The (110) facet of Co2 Fe3 Pd1 (space group P4/mmm) (3.8 Å film) was studied in DFT-PBEsol, where its vacuum work function equals 4.83 eV.